At the LDA level, trigonal Ge2Sc2Te5 in P-3m1 (P-3m1 order with 29% unlike pairs) shows a computed band gap of 0.6 eV.